Relaxed structures from a DFT study of these cases:
- an O dangling bond (backed by three Hf) with Cl in place of the O near the interface of amorphous HfO2 on monolayer WS2
- an O dangling bond (backed by three Hf) near the interface of amorphous HfO2 on monolayer WS2

They can include metastable forms and reference structures, such as a clean host or a free molecule. Learned potentials proposed many of the starting structures, and made any amorphous part.

A periodic cell (ClH7Hf46O95S32W16), relaxed in r2SCAN+rVV10:
197
Lattice="12.6808 0 0 0 10.9819 0 0 0 19.6542" pbc="T T T"
S 7.764 1.411 1.45
S 7.761 6.896 1.449
S 10.974 6.881 1.423
S 12.577 9.649 1.432
S 9.379 9.665 1.449
S 1.462 1.412 1.484
S 4.599 1.42 1.498
S 10.972 1.413 1.47
S 9.382 4.134 1.451
S 12.566 4.143 1.47
S 3.034 4.156 1.527
S 6.181 4.153 1.482
S 1.468 6.894 1.479
S 4.59 6.918 1.527
S 3.05 9.659 1.488
S 6.186 9.653 1.496
W 6.196 0.499 3.045
W 9.363 0.501 3.007
W 12.55 0.479 3.025
W 7.788 3.242 3.018
W 10.966 3.245 3.032
W 6.2 5.987 3.045
W 9.37 5.984 2.986
W 12.55 5.981 3.022
W 1.457 8.727 3.029
W 7.784 8.727 3.014
W 10.98 8.721 2.975
W 3.027 0.497 3.066
W 1.446 3.233 3.069
W 4.62 3.24 3.074
W 3.03 5.986 3.081
W 4.618 8.741 3.073
S 10.941 6.901 4.545
S 9.393 9.623 4.527
S 1.417 1.389 4.61
S 4.619 1.405 4.632
S 7.787 1.413 4.582
S 10.939 1.393 4.585
S 3.036 4.152 4.649
S 6.227 4.16 4.611
S 9.376 4.18 4.564
S 12.532 4.168 4.608
S 1.432 6.906 4.615
S 4.633 6.903 4.632
S 7.806 6.902 4.578
S 3.019 9.642 4.626
S 6.226 9.648 4.618
S 12.543 9.618 4.559
H 8.932 10.047 6.696
H 11.221 7.327 7.032
O 2.424 1.931 7.239
O 12.072 2.513 7.348
O 11.982 10.523 7.254
H 6.295 5.412 7.392
O 12.097 7.402 7.429
O 9.183 10.697 7.361
Hf 10.829 1.044 7.496
Cl 8.77 2.878 7.531
O 3.58 6.623 7.545
O 1.537 4.709 7.636
O 6.641 6.302 7.568
O 5.239 3.86 7.738
O 4.27 9.708 7.861
O 1.881 9.662 8.021
Hf 3.54 4.756 8.226
Hf 3.018 0.406 8.338
O 5.067 1.028 8.283
Hf 1.045 2.792 8.368
O 11.019 4.895 8.476
O 7.516 8.943 8.505
Hf 12.637 9.161 8.485
Hf 0.078 5.756 8.633
Hf 6.379 2.54 8.669
Hf 3.246 8.126 8.708
Hf 5.923 10.145 8.899
O 1.278 7.432 9.124
O 7.422 0.649 9.252
O 1 1.055 9.333
Hf 7.146 6.998 9.293
O 10.445 0.712 9.413
O 9.081 6.423 9.449
O 10.663 8.832 9.442
Hf 9.05 10.048 9.413
O 2.985 3.186 9.543
O 7.389 4.423 9.602
O 5.248 8.028 9.632
Hf 9.535 4.415 9.714
O 0.691 4.214 10.055
O 3.58 5.622 10.082
O 3.121 0.109 10.34
O 0.43 9.626 10.416
O 12.119 6.519 10.476
O 5.854 2.529 10.564
O 11.097 3.204 10.644
O 5.754 10.549 10.827
O 3.024 8.225 10.874
O 8.399 8.54 10.873
O 8.523 2.656 10.998
Hf 10.162 7.363 10.979
Hf 1.122 0.469 11.236
O 6.486 6.24 11.152
Hf 10.277 1.555 11.316
Hf 0.864 7.846 11.255
O 8.836 10.932 11.315
Hf 7.061 1.07 11.436
Hf 2.725 4.021 11.354
Hf 4.565 6.838 11.412
O 10.185 5.344 11.453
Hf 6.75 4.172 11.57
Hf 12.127 4.687 11.707
Hf 3.991 10.109 11.874
O 1.442 5.568 11.992
O 1.73 2.288 12.096
O 11.99 0.734 12.215
O 4.754 4.458 12.186
O 11.593 8.241 12.168
O 5.231 8.552 12.497
O 2.044 10.237 12.551
Hf 8.204 9.303 12.784
O 6.771 2.463 13.037
O 8.121 4.687 13.043
O 9.227 7.402 13.019
O 4.481 0.557 13.088
O 1.435 7.907 13.126
O 7.112 10.911 13.205
O 9.762 1.71 13.297
O 3.698 6.598 13.287
O 12.269 3.581 13.404
O 9.903 9.837 13.541
O 2.707 4.052 13.643
O 12.133 6.148 13.695
Hf 1.728 6.088 14.06
Hf 11.004 7.954 14.097
Hf 11.124 0.374 14.166
Hf 1.295 2.601 14.167
O 5.966 5.986 14.229
Hf 8.482 3.026 14.285
Hf 4.555 4.52 14.444
Hf 8.01 6.29 14.411
Hf 5.025 7.821 14.386
O 7.169 8.336 14.435
Hf 1.559 9.467 14.446
Hf 5.832 0.892 14.463
O 12.197 9.602 14.596
O 1.677 0.557 14.707
O 3.51 9.102 14.893
O 4.731 2.538 15.109
Hf 11.509 4.785 15.222
O 9.95 6.185 15.165
O 12.399 1.77 15.373
O 0.884 4.562 15.36
O 7.476 1.801 15.536
O 10.132 3.275 15.479
O 7.774 4.535 15.522
O 1.324 7.539 15.455
O 3.328 5.744 15.56
O 5.674 10.27 15.663
O 10.13 0.551 15.839
O 9.869 8.726 15.91
O 2.231 2.616 16.13
O 5.204 7.793 16.421
O 11.934 6.554 16.466
O 7.807 6.93 16.497
O 5.248 4.507 16.614
Hf 7.054 8.898 16.635
O 1.597 9.685 16.705
Hf 1.247 0.738 16.753
Hf 3.853 9.516 16.898
Hf 11.179 2.097 17.066
Hf 4.201 2.495 17.091
Hf 10.112 7.123 17.138
O 11.779 4.092 17.199
O 8.036 10.543 17.186
O 3.312 0.549 17.311
Hf 1.188 4 17.328
Hf 7.159 5.072 17.341
Hf 0.775 7.737 17.312
O 12.024 0.139 17.439
Hf 10.211 10.195 17.392
Hf 7.712 1.573 17.504
Hf 3.762 5.991 17.496
O 5.764 1.581 17.9
O 1.575 5.93 17.914
O 3.023 7.918 17.855
O 0.514 2.227 18.043
O 11.534 8.481 17.976
O 3.213 4.002 18.089
O 9.703 1.286 18.222
O 7.795 3.446 18.162
O 5.612 9.479 18.169
O 9.124 5.666 18.252
O 8.861 8.512 18.269
O 5.644 6.076 18.541
H 5.8 10.363 18.524
H 9.501 4.879 18.664
H 5.811 6.863 19.073
H 8.719 8.325 19.202

A periodic cell (ClH7Hf46O95S32W16), relaxed in HSE06+D3(BJ):
197
Lattice="12.6808 0 0 0 10.9819 0 0 0 19.6542" pbc="T T T"
S 1.395 1.391 1.498
S 4.541 1.398 1.507
S 7.709 1.391 1.474
S 10.908 1.394 1.497
S 2.969 4.134 1.531
S 6.124 4.133 1.496
S 9.322 4.119 1.473
S 12.499 4.125 1.489
S 1.401 6.875 1.492
S 4.531 6.898 1.532
S 7.705 6.881 1.471
S 10.911 6.867 1.452
S 2.984 9.639 1.499
S 6.126 9.632 1.509
S 9.313 9.644 1.483
S 12.508 9.632 1.457
W 6.134 0.478 3.046
W 9.301 0.483 3.023
W 12.49 0.462 3.034
W 7.726 3.224 3.024
W 10.904 3.229 3.041
W 6.138 5.967 3.044
W 9.308 5.967 2.998
W 12.488 5.963 3.028
W 1.393 8.709 3.03
W 7.718 8.707 3.025
W 10.917 8.703 2.993
W 2.965 0.478 3.062
W 1.384 3.213 3.066
W 4.558 3.22 3.066
W 2.967 5.966 3.071
W 4.554 8.721 3.068
S 10.882 6.881 4.546
S 9.324 9.604 4.531
S 1.364 1.373 4.599
S 4.556 1.388 4.613
S 7.721 1.396 4.578
S 10.883 1.378 4.581
S 2.974 4.133 4.625
S 6.159 4.14 4.595
S 12.476 4.149 4.597
S 9.312 4.161 4.561
S 1.376 6.886 4.598
S 4.566 6.882 4.612
S 7.739 6.88 4.573
S 2.958 9.624 4.608
S 6.156 9.629 4.606
S 12.485 9.601 4.556
H 8.988 10.049 6.689
H 11.267 7.339 6.987
O 2.426 1.938 7.242
O 11.989 10.53 7.256
O 12.078 2.516 7.359
H 6.304 5.429 7.418
O 12.123 7.417 7.417
O 9.2 10.696 7.363
Hf 10.841 1.049 7.499
Cl 8.78 2.877 7.516
O 1.549 4.719 7.644
O 6.673 6.308 7.578
O 3.584 6.63 7.576
O 5.248 3.884 7.764
O 4.277 9.73 7.869
O 1.89 9.679 8.022
Hf 3.025 0.424 8.341
O 5.08 1.046 8.284
Hf 3.546 4.767 8.253
Hf 1.054 2.805 8.371
O 11.019 4.924 8.474
O 7.521 8.965 8.518
Hf 12.648 9.173 8.486
Hf 0.084 5.768 8.633
Hf 6.396 2.561 8.677
Hf 3.249 8.152 8.706
Hf 5.932 10.175 8.896
O 1.279 7.452 9.126
O 7.432 0.662 9.257
O 1.024 1.071 9.34
Hf 7.156 7.028 9.294
O 10.452 0.718 9.414
O 10.675 8.836 9.442
Hf 9.066 10.056 9.416
O 9.076 6.427 9.472
O 2.982 3.204 9.557
O 7.416 4.393 9.607
O 5.255 8.038 9.63
Hf 9.553 4.426 9.716
O 0.672 4.226 10.038
O 3.597 5.612 10.117
O 3.134 0.118 10.344
O 0.444 9.639 10.418
O 12.14 6.527 10.48
O 5.876 2.532 10.572
O 11.095 3.214 10.649
O 5.768 10.554 10.824
O 3.037 8.236 10.858
O 8.424 8.551 10.882
O 8.536 2.652 11.019
Hf 10.181 7.368 10.979
O 6.481 6.231 11.128
Hf 1.144 0.481 11.238
Hf 10.287 1.562 11.319
Hf 0.876 7.862 11.256
O 8.852 10.939 11.316
Hf 7.077 1.075 11.439
Hf 2.769 4.026 11.384
Hf 4.578 6.867 11.402
O 10.209 5.355 11.451
Hf 6.769 4.169 11.577
Hf 12.147 4.69 11.701
Hf 4.011 10.134 11.88
O 1.458 5.553 11.999
O 1.752 2.297 12.107
O 12.008 0.75 12.21
O 4.782 4.425 12.213
O 11.614 8.241 12.165
O 5.224 8.562 12.502
O 2.066 10.247 12.55
Hf 8.235 9.315 12.79
O 6.802 2.463 13.044
O 9.248 7.417 13.025
O 4.518 0.58 13.078
O 8.132 4.697 13.053
O 1.47 7.91 13.119
O 7.13 10.912 13.201
O 9.788 1.72 13.299
O 3.726 6.587 13.278
O 12.296 3.6 13.404
O 9.932 9.847 13.54
O 2.727 4.061 13.653
O 12.16 6.164 13.713
Hf 1.744 6.095 14.058
Hf 11.025 7.97 14.092
Hf 11.153 0.385 14.159
Hf 1.311 2.612 14.17
O 5.99 5.996 14.236
Hf 8.51 3.039 14.287
Hf 4.575 4.535 14.448
Hf 8.034 6.303 14.423
Hf 5.04 7.82 14.384
O 7.184 8.342 14.431
Hf 1.581 9.471 14.443
Hf 5.862 0.91 14.458
O 12.224 9.615 14.572
O 1.689 0.56 14.709
O 3.531 9.105 14.893
O 4.756 2.549 15.116
Hf 11.536 4.801 15.229
O 9.98 6.209 15.171
O 12.422 1.779 15.368
O 0.907 4.566 15.362
O 1.32 7.551 15.448
O 7.501 1.816 15.537
O 10.16 3.292 15.47
O 7.806 4.553 15.528
O 3.35 5.767 15.556
O 5.695 10.287 15.659
O 10.164 0.56 15.833
O 9.93 8.731 15.909
O 2.249 2.617 16.13
O 5.22 7.817 16.419
O 11.958 6.53 16.509
O 7.825 6.954 16.503
O 5.265 4.525 16.611
Hf 7.053 8.921 16.634
O 1.623 9.69 16.699
Hf 1.272 0.742 16.75
Hf 3.867 9.517 16.896
Hf 11.207 2.097 17.059
Hf 4.221 2.494 17.092
Hf 10.144 7.137 17.149
O 11.806 4.079 17.196
O 8.061 10.549 17.176
O 3.33 0.555 17.311
Hf 1.209 3.999 17.327
Hf 7.181 5.086 17.344
Hf 0.801 7.734 17.313
O 12.048 0.15 17.437
Hf 10.239 10.205 17.378
Hf 7.734 1.582 17.504
Hf 3.777 5.989 17.497
O 5.787 1.585 17.899
O 1.608 5.927 17.915
O 3.037 7.92 17.85
O 0.542 2.226 18.038
O 11.575 8.486 17.976
O 3.233 4.001 18.081
O 9.722 1.294 18.209
O 7.804 3.455 18.156
O 5.623 9.519 18.164
O 9.14 5.677 18.254
O 8.919 8.537 18.274
O 5.654 6.067 18.547
H 5.795 10.415 18.482
H 9.509 4.896 18.671
H 5.819 6.801 19.142
H 8.797 8.411 19.216
